Calculated properties

Within HSE12, the SrIn<sub>2</sub>I<sub>4</sub>(100) surface (C2/m, no. 12) (6.1 Å thick layer) (remark: doubtful: it includes the strain energy of another functional's geometry) is found to have a surface energy of 0.0 J/m².

Within DFT (PBEsol), the CaPtGe(10-10) surface (P-62m, no. 189) (12.1 Å thick layer) is found to have a surface energy of 1.1 J/m².

the ordered PdIn<sub>0.5</sub>Ga<sub>0.5</sub>(11-20) surface (P6<sub>3</sub>/mmc, no. 194) (8.3 Å thick layer) was studied in r2SCAN meta-GGA, where its surface energy equals 1.2 J/m².

Within HISS, the (101) surface of Ti3RhPt2 (P4/mmm) (10.9 Å film) (remark: doubtful: it includes the strain energy of another functional's geometry) is found to have a surface energy of 2.2 J/m².

Within rev-vdW-DF2, the InGa<sub>3</sub>BP<sub>5</sub>(11-20) surface (R3m, no. 160) (3.8 Å thick layer) (remark: doubtful: it includes the strain energy of another functional's geometry) is found to have a surface energy of 0.5 J/m².

the YSc<sub>4</sub>Pd<sub>5</sub>(101) surface (P4/mmm, no. 123) (6.5 Å thick layer) was studied in DFT (PBEsol), where its surface energy equals 1.7 J/m².

Within DFT (PBEsol), the FeCo<sub>2</sub>Ni<sub>2</sub>(11-20) surface (R3m, no. 160) (3.7 Å thick layer) is found to have a surface energy of 2.8 J/m².

Within r2SCAN meta-GGA, the (010) surface of Ag2ZnIn2S5 (Cm) (6.0 Å film) is found to have a surface energy of 0.6 J/m².

the gamma′-trinickel aluminide(311) surface (5.3 Å thick layer) was studied in MACE-MPA-0 (machine-learned potential), where its surface energy equals 2.5 J/m².

Within DFT (PBEsol), the HfAu<sub>5</sub>(010) surface (Cmmm, no. 65) (18.1 Å thick layer) is found to have a surface energy of 1.1 J/m².

Within DFT (PBEsol), a (010) slab of triiron boride (Fe<sub>3</sub>B) (Pnma, no. 62) (13.0 Å thick layer) is found to have a surface energy of 3.3 J/m².

Within HISS, the Sc<sub>3</sub>PtNi<sub>2</sub>(110) surface (P4/mmm, no. 123) (9.0 Å thick layer) (remark: doubtful: it includes the strain energy of another functional's geometry) is found to have a surface energy of 1.3 J/m².